Calculated properties

Formula	System	Theory	Remark	BE(Pd 3d5/2) relative to the Fermi edge with single-line experimental calibration [eV]	Pd 3d5/2 binding energy shift relative to the substrate peak [eV]
clean Pd(111) surface	surface Pd atom (bonded to 9 Pd, and to Br of the adsorbate; level with the adsorbate-free surface's top heavy atom; one of 3 alike) beside reacted HBr (split into Br (on Pd) and H (on Pd)), coverage 0.95 per nm²	PBEsol ΔSCF on r²SCAN+rVV10 geometries	other products may be lower	335.05	-0.04